Computed values

Within r²SCAN+rVV10, K₆CdTe₄ in P6₃mc is found to have a splitting of the top two valence bands of 0.15 eV.
Nb12Sn3Te in Pmmm was studied in DFT (r2SCAN), where its average Bader volume of Nb equals 17.2 Å³, its average Bader volume of Sn equals 22.2 Å³ and its average Bader volume of Te equals 23.8 Å³.
Within DFT (r2SCAN), Ba₂Ag₂CuMgF₁₄ in C2/c is found to have a magnetic moment per atom of 0.00 μB/atom.
Ta2WBe2 in P4/mbm was studied in DFT (r2SCAN), where its absorptive part of the interband relative permittivity at 3 eV equals 17 and its absorptive part of the interband relative permittivity at 5 eV equals 12.
Within DFT (r2SCAN), Mg₂RhZn in Pm is found to have a Fermi-level density of states of 0.30 per eV per atom.
Within r²SCAN+rVV10, C₆H₁₂N₂O₅S in P1̄ is found to have an elastic stiffness constant C45 of -2.6 GPa, an elastic stiffness constant C46 of 0.2 GPa and an elastic stiffness constant C56 of 1.3 GPa.
Within DFT (r2SCAN), Sc₂CBi in P6₃/mmc is found to have a G of 54.4 GPa, an elastic modulus of 138 GPa, a Poisson's ratio of 0.26, a density of 6.86 g/cm3, a hydrostatic bulk modulus of 96.5 GPa and a Ranganathan–Ostoja-Starzewski anisotropy index of 0.24.
Y₅Al₂Ge in I4/mcm was studied in DFT (r2SCAN), where its magnitude of CQ(Ge) equals 5.01 MHz and its Ge NQR frequency ν_NQR (highest line) equals 0.835 MHz.